Co$_{2}$Nb$_{4}$PdSe$_{12}$ [C2/m, #12] by HSE06 + SOC => n$_{i}$ at 300 K 6.7e+19 cm⁻³, n$_{i}$ at 600 K 1.2e+20 cm⁻³, n$_{i}$ at 900 K 1.9e+20 cm⁻³